Calculations on Au₂BaSb₂ (P2₁/m, #11) with r2SCAN+rVV10 yield an electrons per atom (filled shells, Ba 5p) of 6.0, a band centre from the Fermi level (filled shells, Ba 5p) of -13.89 eV, an electrons per atom (filled shells, Au 5d) of 9.7, a band centre from the Fermi level (filled shells, Au 5d) of -4.93 eV, an electrons per atom (filled shells, Sb 5s) of 1.8 and a band centre from the Fermi level (filled shells, Sb 5s) of -9.52 eV.

Calculations on V2MoCr (F-43m) with r2SCAN meta-GGA yield a colour CIELAB (L*) of 83, a colour CIELAB (a*) of -2, a colour CIELAB (b*) of 4 and a colour CIELAB (C*) of 5.

With r2SCAN meta-GGA, we obtain for Ag₅La₄Pd₂ (P2/m, #10) a formation energy of -0.43 eV per atom.

With r2SCAN+U+rVV10, we obtain for Pb3MnBr8 (C222) a field gradient Vzz (Mn) of -0.68 ×10²¹ V/m², a field gradient's asymmetry (Mn) of 0.08, a quadrupole coupling size (Mn) of 5.43 MHz and a highest NQR line (Mn) of 1.63 MHz.

Calculations on Cu₄Sn₂Sr (I4/mcm, #140) with r2SCAN meta-GGA yield an elastic constant (C11) of 136 GPa, an elastic constant (C12) of 51.8 GPa, an elastic constant (C13) of 48.6 GPa, an elastic constant (C33) of 199 GPa, an elastic constant (C44) of 36.1 GPa and an elastic constant (C66) of 17.3 GPa.

With HSE06 hybrid DFT, we obtain for Rb3K4NaCl8 (R-3m) a theoretical band gap with spin-orbit coupling of 6.29 eV.

With r2SCAN meta-GGA, we obtain for NbPt₂Rh₆ (C2/m, #12) a theoretical band gap with spin-orbit coupling of 0.00 eV.

With r2SCAN meta-GGA, we obtain for sodium bismuth fluoride (P4/mmm, #123) an electron mass (in the ab plane) of 0.45 m_e and an electron mass (along c) of 0.77 m_e.

With r2SCAN meta-GGA, we obtain for Nb₅Sb₂Ta (P-4m2, #115) a colour CIELAB (L*) of 80, a colour CIELAB (a*) of -3, a colour CIELAB (b*) of 0.00 and a colour CIELAB (C*) of 3.

Calculations on Ga₂Mg₄Zn (R-3m, #166) with r2SCAN meta-GGA yield a bulk modulus of 50 GPa.

Calculations on CeK₃Np₂Se₆ (C2/m, #12) with HSE06 hybrid DFT yield a theoretical least direct gap of 1.96 eV.

With r2SCAN meta-GGA, we obtain for PtCuGa2 (P-1) an interband ε2 (3 eV) of 12 and an interband ε2 (5 eV) of 7.6.